DFT results

r2SCAN, for the best-conducting or the mean polarisation gives tetragonal Co9Si4Y (I4/mcm, tetragonal) (remark: above a zero of ε1 at 1.12 eV that is too damped to count) a lowest plasmon resonance energy (max-conductivity or avg. polarization) of 18.99 eV.